Computed values

When SnGe (P63mc, #186) (+1.2% strain applied along the [0001] axis) is calculated with r2SCAN, the density of states within about 0.2 eV of the Fermi energy is 0.019 states/eV per atom, the E_strain is 1.493 meV atom⁻¹ and the axial stress under uniaxial loading (tensile positive) is 1.400 GPa. When Mn6InSn (P-6m2, #187) is calculated with PBE (remark: not the ground state), the density of states within about 0.2 eV of the Fermi energy is 1.089 states/eV per atom, the spin polarisation of the electronic states near the Fermi level is 3.30 % and the largest on-site spin moment is 1.808 μB.